DFT results

Calculations on Mn6AlGaN2 (Fm-3m) with PBEsol yield a DOS within ~0.2 eV of EF of 0.652 states/eV per atom, a near-EF spin polarization of -28.81 %, a polycrystalline shear modulus in the Voigt-Reuss-Hill approximation of 155.5 GPa, a Hill Young's modulus EH of 389.3 GPa, a C11 of 521.7 GPa and a C12 of 130.4 GPa. With r2SCAN, we obtain for AgGe (Cmcm, orthorhombic) a DOS within ~0.2 eV of EF of 0.334 states/eV per atom, an orientationally averaged unscreened plasma frequency of 7.321 eV and a directionally averaged resistivity–mean free path product of 10.25 10⁻¹⁶ Ω m². With WC, we obtain for Ir₇Ti (Fm3̄m, cubic) a DOS within ~0.2 eV of EF of 0.629 states/eV per atom. With PBEsol, we obtain for Mn₃Ge (I4/mmm, tetragonal) (biaxial ε∥ = +1%, (100) plane) (remark: not the ground state) a DOS within ~0.2 eV of EF of 0.762 states/eV per atom, a mean carrier speed at the Fermi energy of 2.561 10⁵ m/s, a near-EF spin polarization of -9.27 %, a largest local magnetic moment (spin contribution) of 1.795 μ_B, an energy relative to the unstrained structure of 1.813 meV/atom and a mean in-plane stress (negative in compression) of 2.316 GPa. In experiments on unstrained Mn3Ge (D0_22, I4/mmm), the ordered moment is 1.7 μB (for Mn, 298 K, composition Mn3.4Ge, site II, alternative solution). Calculations on Ga₂Ni₃Mn (P3̄m1, trigonal) with r2SCAN yield a DOS within ~0.2 eV of EF of 0.588 states/eV per atom, a near-EF spin polarization of -29.29 % and a largest local magnetic moment (spin contribution) of 3.804 μ_B. With HISS, we obtain for CaAuZn2Si (I4mm) (-2.4% uniaxial strain along [100]) a DOS within ~0.2 eV of EF of 0.264 states/eV per atom, an energy relative to the unstrained structure of 4.054 meV/atom and a tension-positive uniaxial stress of -2.917 GPa. With r2SCAN, we obtain for CuPdMnGe₂ (I4̄m2, tetragonal) a DOS within ~0.2 eV of EF of 0.322 states/eV per atom, a near-EF spin polarization of 3.82 % and a largest local magnetic moment (spin contribution) of 4.304 μ_B. With rVV10, we obtain for Cu₄SrP₂ (R3̄m, rhombohedral) a DOS within ~0.2 eV of EF of 0.207 states/eV per atom. With HSEsol, we obtain for GaNi₂Ta (Fm3̄m, cubic) a DOS within ~0.2 eV of EF of 0.333 states/eV per atom and a mean carrier speed at the Fermi energy of 5.357 10⁵ m/s. Calculations on ordered Sn₀.₂₅Si₀.₇₅ (Cmcm, orthorhombic) (biaxial ε∥ = -1%, (001) plane) with HSE06 yield a DOS within ~0.2 eV of EF of 0.053 states/eV per atom. With PBEsol, we obtain for Au₂TiMgSi₂ (P6̄m2, hexagonal) (keeping the MgScAu₂Si₂ lattice) a DOS within ~0.2 eV of EF of 0.437 states/eV per atom, a near-EF spin polarization of 23.36 % and a largest local magnetic moment (spin contribution) of 0.223 μ_B. Calculations on RuMoNb₂ (P4/mmm, tetragonal) with HSEsol yield a DOS within ~0.2 eV of EF of 0.265 states/eV per atom and a mean carrier speed at the Fermi energy of 8.222 10⁵ m/s. With BLYP, we obtain for Au₃PS₄ (P4̄3m, cubic) a DOS within ~0.2 eV of EF of 0.162 states/eV per atom. Calculations on ordered Ta₀.₇₅Nb₀.₂₅Rh (I4/mmm, tetragonal) with MS1 yield a DOS within ~0.2 eV of EF of 0.751 states/eV per atom. With AM05, we obtain for Pt3GeSi2 (C222) (on the lattice of Pt3PdSi2) a DOS within ~0.2 eV of EF of 0.339 states/eV per atom. With PBEsol, we obtain for MoTi₂WC₄ (R3m, rhombohedral) a DOS within ~0.2 eV of EF of 0.350 states/eV per atom, a polycrystalline shear modulus in the Voigt-Reuss-Hill approximation of 195.2 GPa, a Hill Young's modulus EH of 486.5 GPa, a C11 of 591.7 GPa, a C12 of 159.0 GPa and a C13 of 207.8 GPa. With r2SCAN, we obtain for ZrInTe (P4/nmm, tetragonal) a DOS within ~0.2 eV of EF of 0.632 states/eV per atom, an orientationally averaged unscreened plasma frequency of 2.455 eV, an in-plane Drude plasma frequency of 2.982 eV, a bare c-axis plasma frequency ωp,c of 0.551 eV, a directionally averaged resistivity–mean free path product of 37.78 10⁻¹⁶ Ω m² and a basal-plane ρλ of 25.67 10⁻¹⁶ Ω m². With vdW-DF-cx, we obtain for AlPtSi (F4̄3m, cubic) (keeping the PtGaSi lattice) a DOS within ~0.2 eV of EF of 0.356 states/eV per atom and a mean carrier speed at the Fermi energy of 8.865 10⁵ m/s. Calculations on InNi₂Mg (P4/mmm, tetragonal) with SOGGA yield a DOS within ~0.2 eV of EF of 0.590 states/eV per atom, a mean carrier speed at the Fermi energy of 4.913 10⁵ m/s, an orientationally averaged unscreened plasma frequency of 6.088 eV, an in-plane Drude plasma frequency of 5.921 eV, a bare c-axis plasma frequency ωp,c of 6.409 eV and a directionally averaged resistivity–mean free path product of 8.062 10⁻¹⁶ Ω m². Calculations on Ca3MgCu2 (P4/mmm) (+1% biaxial strain in the (100) plane, other dimensions held) with BEEF-vdW yield a DOS within ~0.2 eV of EF of 0.862 states/eV per atom, an energy relative to the unstrained structure of 0.912 meV/atom and a mean in-plane stress (negative in compression) of 0.637 GPa. With HSE06, we obtain for SnAgPd₂ (P4/mmm, tetragonal) a DOS within ~0.2 eV of EF of 0.336 states/eV per atom. Calculations on ZnAuY₄ (P4/mmm, tetragonal) with r2SCAN yield a DOS within ~0.2 eV of EF of 1.292 states/eV per atom. Calculations on InGaYLa (F4̄3m, cubic) with r²SCAN+D3(BJ) yield a DOS within ~0.2 eV of EF of 0.458 states/eV per atom and a mean carrier speed at the Fermi energy of 4.950 10⁵ m/s. With MS0, we obtain for InLa₇ (Fm3̄m, cubic) (+4.5% [110] uniaxial strain, lateral dimensions fixed) a DOS within ~0.2 eV of EF of 1.333 states/eV per atom, an energy relative to the unstrained structure of 10.33 meV/atom and a tension-positive uniaxial stress of 2.179 GPa.